According to PBE0-D3(BJ)/SMD//B3LYP-D4, the formation of NH3 and GeCl(OH)3 from HCl and Ge(OH)3(NH2) in aqueous solution (1 M undissociated species in pure water, implicit solvent only) (remark: checked against only a few measurements) has a free-energy change ΔG from reactants to products at 25 °C of -52.4 kJ mol⁻¹.
According to r2SCAN-D4/SMD//B3LYP-D4, the aqueous reaction H14F2Si10 (SMILES F[Si]1(F)[SiH]2[SiH2][SiH]3[SiH2][SiH]([SiH2]2)[SiH2][SiH]1[SiH2]3) + H2O → H16F2OSi10 (SMILES O[Si](F)(F)[SiH]1[SiH2][SiH]2[SiH2][SiH2][SiH2][SiH]([SiH2]2)[SiH2]1) (1 M undissociated species in pure water, implicit solvent only) (remark: checked against only a few measurements) has a free-energy change ΔG from reactants to products at 25 °C of -75.7 kJ mol⁻¹.
At the ωB97M-V/SMD//B3LYP-D4 level, the formation of NH3 and SiF(OH)(NH2)2 from SiF(NH2)3 and H2O in aqueous solution (1 M undissociated species in pure water, implicit solvent only) (remark: checked against only a few measurements) shows a free-energy change ΔG from reactants to products at 25 °C of -47.5 kJ mol⁻¹ and an electronic energy difference ΔEel (products minus reactants) of -41.4 kJ mol⁻¹.
At the ωB97M-V/SMD//B3LYP-D4 level, the formation of Si(OH)2(SiH3)2 and H2 from H2O and SiH(OH)(SiH3)2 in aqueous solution (1 M undissociated species in pure water, implicit solvent only) (remark: checked against only a few measurements) shows a free-energy change ΔG from reactants to products at 25 °C of -73.5 kJ mol⁻¹ and an electronic energy difference ΔEel (products minus reactants) of -62.2 kJ mol⁻¹.
At the LC-ωPBE-D3(BJ)/SMD//B3LYP-D4 level, the reaction of Ge(OH)3(OGeF2(OH)) with HF in water to yield GeF3(OH) and Ge(OH)4 (1 M undissociated species in pure water, implicit solvent only) (remark: checked against only a few measurements; the continuum hydrates HF too weakly) shows a free-energy change ΔG from reactants to products at 25 °C of -11.2 kJ mol⁻¹.
At the PBE0-D3(BJ)/SMD//B3LYP-D4 level, the formation of H2O and GeH2F(GeH3) from HF and GeH2(OH)(GeH3) in aqueous solution (1 M undissociated species in pure water, implicit solvent only) (remark: checked against only a few measurements; the continuum hydrates HF too weakly) shows a free-energy change ΔG from reactants to products at 25 °C of -31.3 kJ mol⁻¹.
At the LC-ωPBE-D3(BJ)/SMD//B3LYP-D4 level, the reaction of Si(OH)3(N(SiH3)2) with H2O2 in water to yield Si(OH)3(OOH) and SiH3(NHSiH3) (1 M undissociated species in pure water, implicit solvent only) (remark: checked against only a few measurements) shows a free-energy change ΔG from reactants to products at 25 °C of -8.1 kJ mol⁻¹.
According to LC-ωPBE-D3(BJ)/SMD//B3LYP-D4, the formation of CH3COOH and Ge(OH)(GeH3)3 from CH3C(O)OOH and GeH(GeH3)3 in aqueous solution (1 M undissociated species in pure water, implicit solvent only) (remark: checked against only a few measurements) has a free-energy change ΔG from reactants to products at 25 °C of -352.5 kJ mol⁻¹.
At the ωB97M-V/SMD//B3LYP-D4 level, the reaction of Si(NH2)2(NHSiH3)2 with H3PO4 in aqueous solution to form NH3 and Si(NH2)(NHSiH3)2(OP(O)(OH)2) (1 M undissociated species in pure water, implicit solvent only) (remark: checked against only a few measurements) shows a free-energy change ΔG from reactants to products at 25 °C of -69.9 kJ mol⁻¹ and an electronic energy difference ΔEel (products minus reactants) of -87.6 kJ mol⁻¹.
According to DLPNO-CCSD(T)/CBS//B3LYP-D4 plus ωB97M-V/SMD solvation, the formation of SiH3(OH) and Ge(OH)4 from H2O and Ge(OH)3(OSiH3) in aqueous solution (1 M undissociated species in pure water, implicit solvent only) (remark: checked against only a few measurements) has a free-energy change ΔG from reactants to products at 25 °C of 1.5 kJ mol⁻¹.
According to DLPNO-CCSD(T)/CBS//B3LYP-D4 plus ωB97M-V/SMD solvation, the formation of SiH3(NH2) and SiH4 from NH3 and Si2H6 in aqueous solution (1 M undissociated species in pure water, implicit solvent only) (remark: checked against only a few measurements) has a free-energy change ΔG from reactants to products at 25 °C of -38.6 kJ mol⁻¹.
According to PBE0-D3(BJ)/SMD//B3LYP-D4, the aqueous reaction HOOCCOOH + Zn(OH)(OZn(OH)(H2O)2)(H2O)2 → Zn(OH)(OC(O)(C(O)(OH)))(H2O)2 + Zn(OH)2(H2O)2 (undissociated molecules at 1 mol/L in pure water, no explicit solvent) (remark: checked against only a few measurements) has a free-energy change ΔG from reactants to products at 25 °C of -17.3 kJ mol⁻¹.
According to ωB97M-V/C-PCM//B3LYP-D4, the formation of Si(OH)(CH3)2(OSiH3) and SiH3(OH) from Si(CH3)2(OSiH3)2 and H2O in aqueous solution (1 M undissociated species in pure water, implicit solvent only) (remark: checked against only a few measurements) has a free-energy change ΔG from reactants to products at 25 °C of 7.9 kJ mol⁻¹.
According to r2SCAN-D4/SMD//B3LYP-D4, the aqueous reaction HF + GeH2(OH)(GeH3) → H2 + GeHF(OH)(GeH3) (undissociated molecules at 1 mol/L in pure water, no explicit solvent) (remark: checked against only a few measurements; the continuum hydrates HF too weakly) has a free-energy change ΔG from reactants to products at 25 °C of -58.4 kJ mol⁻¹.
At the DLPNO-CCSD(T)/CBS//B3LYP-D4 plus ωB97M-V/SMD solvation level, the formation of CH4 and SiF(OSiH3)3 from Si(CH3)(OSiH3)3 and HF in aqueous solution (1 M undissociated species in pure water, implicit solvent only) (remark: checked against only a few measurements; the continuum hydrates HF too weakly) shows a free-energy change ΔG from reactants to products at 25 °C of -130.6 kJ mol⁻¹.
According to PBE0-D3(BJ)/SMD//B3LYP-D4, the aqueous reaction HOOCCOOH + In(OH)2(OGa(OH)2(H2O))(H2O) → Ga(OH)2(OC(O)(C(O)(OH)))(H2O) + In(OH)3(H2O) (1 M undissociated species in pure water, implicit solvent only) (remark: checked against only a few measurements) has a free-energy change ΔG from reactants to products at 25 °C of 10.0 kJ mol⁻¹.
At the ωB97M-V/C-PCM//B3LYP-D4 level, the aqueous-phase reaction of Al(OH)2(OAlF2(H2O))(H2O) with HCl to give AlF2Cl(H2O) and Al(OH)3(H2O) (1 M undissociated species in pure water, implicit solvent only) (remark: checked against only a few measurements) shows a free-energy change ΔG from reactants to products at 25 °C of 20.5 kJ mol⁻¹.
At the ωB97M-V/SMD//B3LYP-D4 level, the aqueous reaction H2O2 + SiH2(GeH3)2 → SiH2(OOH)(GeH3) + GeH4 (undissociated molecules at 1 mol/L in pure water, no explicit solvent) (remark: checked against only a few measurements) shows a free-energy change ΔG from reactants to products at 25 °C of -43.4 kJ mol⁻¹ and an electronic energy difference ΔEel (products minus reactants) of -37.9 kJ mol⁻¹.
At the ωB97M-V/SMD//B3LYP-D4 level, the aqueous reaction Si(NH2)4 + H2SO4 → NH3 + Si(NH2)3(OS(O)2(OH)) (undissociated molecules at 1 mol/L in pure water, no explicit solvent) (remark: checked against only a few measurements) shows a free-energy change ΔG from reactants to products at 25 °C of -129.5 kJ mol⁻¹ and an electronic energy difference ΔEel (products minus reactants) of -141.3 kJ mol⁻¹.
According to PBE0-D3(BJ)/SMD//B3LYP-D4, the formation of SiH3F and H2O from HF and SiH3(OH) in aqueous solution (1 M undissociated species in pure water, implicit solvent only) (remark: checked against only a few measurements; the continuum hydrates HF too weakly) has a free-energy change ΔG from reactants to products at 25 °C of -30.3 kJ mol⁻¹.
At the ωB97M-V/SMD//B3LYP-D4 level, the formation of CH3COOH and GeH3(OGeH3) from CH3C(O)OOH and GeH3(GeH3) in aqueous solution (1 M undissociated species in pure water, implicit solvent only) (remark: checked against only a few measurements) shows a free-energy change ΔG from reactants to products at 25 °C of -350.0 kJ mol⁻¹ and an electronic energy difference ΔEel (products minus reactants) of -354.0 kJ mol⁻¹.
According to r2SCAN-D4/SMD//B3LYP-D4, the reaction of Mo(O)2(OH)(OMo(O)2(OH)) with HF in water to yield Mo(O)2F(OH) and Mo(O)2(OH)2 (1 M undissociated species in pure water, implicit solvent only) (remark: checked against only a few measurements; the continuum hydrates HF too weakly) has a free-energy change ΔG from reactants to products at 25 °C of -15.9 kJ mol⁻¹.
At the LC-ωPBE-D3(BJ)/SMD//B3LYP-D4 level, the formation of SiH3(OH) and Si(OH)3(OSiH3) from H2O and Si(OH)2(OSiH3)2 in aqueous solution (1 M undissociated species in pure water, implicit solvent only) (remark: checked against only a few measurements) shows a free-energy change ΔG from reactants to products at 25 °C of 8.9 kJ mol⁻¹.
According to ωB97M-V/C-PCM//B3LYP-D4, the formation of SiCl(OH)2(GeH3) and GeH3Cl from Cl2 and Si(OH)2(GeH3)2 in aqueous solution (1 M undissociated species in pure water, implicit solvent only) (remark: checked against only a few measurements) has a free-energy change ΔG from reactants to products at 25 °C of -356.4 kJ mol⁻¹.
According to PBE0-D3(BJ)/SMD//B3LYP-D4, the aqueous-phase reaction of Zn(OH)(OGa(OH)2(H2O))(H2O)2 with H2O2 to give Zn(OH)(OOH)(H2O)2 and Ga(OH)3(H2O) (1 M undissociated species in pure water, implicit solvent only) (remark: checked against only a few measurements) has a free-energy change ΔG from reactants to products at 25 °C of 74.4 kJ mol⁻¹.
According to r2SCAN-D4/SMD//B3LYP-D4, the reaction of Si(NH2)3(N(SiH3)2) with HCl in water to yield SiCl(NH2)3 and SiH3(NHSiH3) (1 M undissociated species in pure water, implicit solvent only) (remark: checked against only a few measurements) has a free-energy change ΔG from reactants to products at 25 °C of -48.2 kJ mol⁻¹.
According to r2SCAN-D4/SMD//B3LYP-D4, the formation of SiH2(OH)(NH2) and SiH3(NH2) from SiH2(NH2)(NHSiH3) and H2O in aqueous solution (1 M undissociated species in pure water, implicit solvent only) (remark: checked against only a few measurements) has a free-energy change ΔG from reactants to products at 25 °C of -41.1 kJ mol⁻¹.
According to ωB97M-V/C-PCM//B3LYP-D4, the formation of CH3COOH and SiH2(CH3)(OSiH2OH) from CH3C(O)OOH and SiH2(CH3)(SiH2OH) in aqueous solution (1 M undissociated species in pure water, implicit solvent only) (remark: checked against only a few measurements) has a free-energy change ΔG from reactants to products at 25 °C of -552.9 kJ mol⁻¹.
At the ωB97M-V/SMD//B3LYP-D4 level, the aqueous-phase reaction of Y(OH)2(OYCl2(H2O))(H2O) with HCl to give YCl3(H2O) and Y(OH)3(H2O) (1 M undissociated species in pure water, implicit solvent only) (remark: checked against only a few measurements) shows a free-energy change ΔG from reactants to products at 25 °C of -21.3 kJ mol⁻¹ and an electronic energy difference ΔEel (products minus reactants) of -6.8 kJ mol⁻¹.
At the LC-ωPBE-D3(BJ)/SMD//B3LYP-D4 level, the aqueous reaction HF + Al(OH)2(OAlF2(H2O))(H2O) → AlF3(H2O) + Al(OH)3(H2O) (undissociated molecules at 1 mol/L in pure water, no explicit solvent) (remark: checked against only a few measurements; the continuum hydrates HF too weakly) shows a free-energy change ΔG from reactants to products at 25 °C of -12.8 kJ mol⁻¹.
At the r2SCAN-D4/SMD//B3LYP-D4 level, the formation of SiHF2(OH) and SiH4 from SiHF2(SiH3) and H2O in aqueous solution (1 M undissociated species in pure water, implicit solvent only) (remark: checked against only a few measurements) shows a free-energy change ΔG from reactants to products at 25 °C of -131.2 kJ mol⁻¹.
At the PBE0-D3(BJ)/SMD//B3LYP-D4 level, the reaction of Ti(NH2)3(NHTi(NH2)3) with H2O2 in water to yield Ti(NH2)4 and Ti(NH2)3(OOH) (1 M undissociated species in pure water, implicit solvent only) (remark: checked against only a few measurements) shows a free-energy change ΔG from reactants to products at 25 °C of -30.5 kJ mol⁻¹.